Simulation summary

Crystal  System  Functional  Remark  Result
a-InGaZnO (In:Ga:Zn = 2:3:1)  O atom (neighbours Ga at 1.87 Å (which has 4 O), In at 2.25 Å (5 O), In at 2.25 Å (5 O), In at 2.41 Å (6 O)), no defects, quench #5, broadening = 1 eV, energy calibrated to expt. ZnO peak  r2SCAN with half a core hole  not checked against measurements; a learned potential made the glass  σ_peak (O K-edge absorption, 1st of 3 peaks) 0.89 Mb; X-ray absorption cross-section σ at the 2nd of 3 O K-edge peaks 1.19 Mb; O K-edge NEXAFS cross section at the 3rd of 3 maxima 0.47 Mb
amorphous InGaZnO4  O atom (neighbours Ga at 1.85 Å (which has 4 O), Zn at 1.99 Å (4 O), Zn at 2.00 Å (4 O), In at 2.44 Å (5 O); 1.94 Å from the defect) at an O vacancy (charge +2; the missing O was bonded to 1 In and 2 Zn; nearest metals Zn at 2.0 Å, In at 2.2 Å, Zn at 2.4 Å, Ga at 2.7 Å and Ga at 2.7 Å), 1 eV broadening, energy scale calibrated to ZnO's measured peak  r2SCAN with a full core hole  not checked against measurements; a learned potential made the glass  σ_peak (O K-edge absorption, 1st of 2 peaks) 1.10 Mb; X-ray absorption cross-section σ at the 2nd of 2 O K-edge peaks 0.59 Mb
amorphous ternary oxide containing gallium and zinc in a mole ratio of 5 to 1  O atom (neighbours Ga at 1.86 Å (which has 4 O), Ga at 1.86 Å (4 O), Ga at 1.97 Å (4 O); 2.4 Å from the defect) at an O vacancy (charge 0; the missing O was bonded to 3 Ga; nearest metals Ga at 1.4 Å, Ga at 1.6 Å, Ga at 2.0 Å, Ga at 2.8 Å and Zn at 3.1 Å), broadening = 1 eV, energy calibrated to expt. ZnO peak  LAK with a full core hole on r2SCAN geometries  not checked against measurements; a learned potential made the glass  σ_peak (O K-edge absorption, 1st of 3 peaks) 1.30 Mb; X-ray absorption cross-section σ at the 2nd of 3 O K-edge peaks 1.03 Mb; O K-edge NEXAFS cross section at the 3rd of 3 maxima 0.43 Mb
amorphous In-Ga oxide (In:Ga = 1:2)  O atom (neighbours Ga at 1.94 Å (which has 5 O), In at 2.10 Å (6 O), Ga at 2.13 Å (6 O), In at 2.14 Å (5 O)), defect-free, quenched sample 1, rearranged to a lower form, 1 eV broadening, energy scale calibrated to ZnO's measured peak  r2SCAN with a full core hole  not checked against measurements; a learned potential made the glass  σ_peak (O K-edge absorption, 1st of 2 peaks) 0.68 Mb; X-ray absorption cross-section σ at the 2nd of 2 O K-edge peaks 1.22 Mb
a-InGaZnO (In:Ga:Zn = 2:2:1)  O atom (neighbours Ga at 1.84 Å (which has 4 O), In at 2.11 Å (5 O), In at 2.22 Å (5 O)), no defects, quench #6, broadening = 1 eV, energy calibrated to expt. ZnO peak  r2SCAN with half a core hole  not checked against measurements; a learned potential made the glass  σ_peak (O K-edge absorption, 1st of 3 peaks) 1.11 Mb; X-ray absorption cross-section σ at the 2nd of 3 O K-edge peaks 1.13 Mb; O K-edge NEXAFS cross section at the 3rd of 3 maxima 0.47 Mb
amorphous ternary oxide containing indium and zinc in a mole ratio of 1 to 5  O atom (of a hydroxyl; neighbours Zn at 1.97 Å (which has 5 O), Zn at 2.03 Å (5 O), Zn at 2.10 Å (5 O); H at 0.969 Å; 0.97 Å from the defect) at interstitial H (charge +1; as a hydroxyl; nearest metals Zn at 2.4 Å, Zn at 2.5 Å, Zn at 2.6 Å, Zn at 2.6 Å and Zn at 2.7 Å), broadening = 1 eV, energy calibrated to expt. ZnO peak  r2SCAN with half a core hole  not checked against measurements; a learned potential made the glass; includes a lasting rearrangement of the glass  σ_abs at the only O K-edge peak 1.60 Mb
amorphous In-Zn oxide (In:Zn = 2:1)  mean spectrum of 8 random O atoms, defect-free, quenched sample 5, 1 eV broadening, energy scale calibrated to ZnO's measured peak  r2SCAN with a full core hole  not checked against measurements; a learned potential made the glass  σ_abs at the only O K-edge peak 0.87 Mb
a-InGaZnO (In:Ga:Zn = 1:4:1)  O atom (neighbours Ga at 1.79 Å (which has 4 O), Ga at 1.95 Å (5 O), Zn at 1.97 Å (4 O)), no defects, quench #6, broadening = 1 eV, energy calibrated to expt. ZnO peak  r2SCAN with half a core hole  not checked against measurements; a learned potential made the glass  σ_peak (O K-edge absorption, 1st of 4 peaks) 1.06 Mb; X-ray absorption cross-section σ at the 2nd of 4 O K-edge peaks 0.82 Mb; O K-edge NEXAFS cross section at the 3rd of 4 maxima 0.85 Mb; σ_peak (O K-edge, peak 4 of 4) 0.85 Mb
am-Ga2O3  O atom (neighbours Ga at 1.80 Å (which has 4 O), Ga at 1.96 Å (5 O), Ga at 1.98 Å (5 O)), quenched structure 7 without defects, reorganized into a lower-energy form, spectrum broadened by 1 eV, energy scale aligned using the measured ZnO peak  LAK with a full core hole on r2SCAN geometries  not checked against measurements; a learned potential made the glass  σ_peak (O K-edge absorption, 1st of 2 peaks) 1.36 Mb; X-ray absorption cross-section σ at the 2nd of 2 O K-edge peaks 0.58 Mb
a-InGaZnO (In:Ga:Zn = 3:1:1)  O atom (neighbours Zn at 1.96 Å (which has 4 O), Zn at 2.05 Å (4 O), In at 2.15 Å (6 O), In at 2.21 Å (6 O)), no defects, quench #5, broadening = 1 eV, energy calibrated to expt. ZnO peak  r2SCAN with a full core hole  not checked against measurements; a learned potential made the glass  σ_peak (O K-edge absorption, 1st of 2 peaks) 1.01 Mb; X-ray absorption cross-section σ at the 2nd of 2 O K-edge peaks 0.96 Mb
amorphous In-Zn oxide (In:Zn = 1:1)  O atom (neighbours Zn at 1.97 Å (which has 4 O), In at 2.07 Å (6 O), Zn at 2.08 Å (4 O), In at 2.31 Å (6 O)), defect-free, quenched sample 5, 1 eV broadening, energy scale calibrated to ZnO's measured peak  LAK with a full core hole on r2SCAN geometries  not checked against measurements; a learned potential made the glass  σ_peak (O K-edge absorption, 1st of 2 peaks) 0.96 Mb; X-ray absorption cross-section σ at the 2nd of 2 O K-edge peaks 0.89 Mb
a-InGaZnO (In:Ga:Zn = 5:1:3)  O atom (neighbours Zn at 1.91 Å (which has 4 O), In at 2.00 Å (4 O), In at 2.02 Å (5 O)), no defects, quench #5, broadening = 1 eV, energy calibrated to expt. ZnO peak  r2SCAN with half a core hole  not checked against measurements; a learned potential made the glass  σ_peak (O K-edge absorption, 1st of 3 peaks) 0.67 Mb; X-ray absorption cross-section σ at the 2nd of 3 O K-edge peaks 1.17 Mb; O K-edge NEXAFS cross section at the 3rd of 3 maxima 0.49 Mb